crystal & symmetry & method & mean spins by Hirshfeld partitioning (Cr) [μB] \\
\hline
Cr2NiRh6 & C2/m, no. 12 & r2SCAN & 2.71 \\